Computed values

Q: What does WC give for Ca2PRh3 (space group R-3m)?
A: The density of states within about 0.4 eV of the Fermi level is 0.517 states/eV per atom.

Task: estimate the LDA result for the (100) surface of CsAuSe3 (space group C2/c) (9.1 Å film).
Answer: ionization energy 4.69 eV

Task: estimate the r2SCAN result for C2InV5 (space group Immm).
Answer: volume 12.0 Å³/atom

Task: estimate the LDA result for the Pb4Se2SnTe3 (0 1 0) surface (space group Imm2) (12.6 Å thick layer) (remark: doubtful: the k-points may have missed a band edge, or a crossing of bands).
Answer: electron affinity 3.80 eV

Task: estimate the r2SCAN+rVV10 result for the Ca2Cu2Sn (1 0 0) surface (space group C2/c) (14.1 Å thick layer).
Answer: work function 2.60 eV

Task: estimate the r2SCAN result for a neutral carbon interstitial defect in FeGe2LaRu (space group I-4m2) (25-atom supercell).
Answer: largest shift of a host atom 0.510 Å

Task: estimate the SG4 result for Ac2O4Zn (space group I4/mmm).
Answer: volume 14.6 Å³/atom

Task: estimate the PBEsol result for a slab cut parallel to the (100) plane of Fe4Ge2Lu (approx. thickness 10 Å, Si instead of the outermost Ge).
Answer: net moment 0.64 μB/atom

Task: estimate the GW (G0W0 from PBE) result for Br2Ca3ClP (space group P4/mmm).
Answer: calculated band gap 3.46 eV

Task: estimate the r2SCAN result for a neutral Li interstitial in La2GeS5 (space group Pbam) (32-atom cell).
Answer: largest shift of a host atom 1.609 Å

Task: estimate the PBEsol result for Al4Mn (space group I4/m).
Answer: net moment 0.26 μB/atom

Task: estimate the HSEsol+SOC result for a slab cut parallel to the (001) plane of MgNaO2Rb (roughly 9 angstroms thick, using the ordered phase's crystallographic axes, outermost rubidium atoms replaced by thallium).
Answer: electron affinity 1.75 eV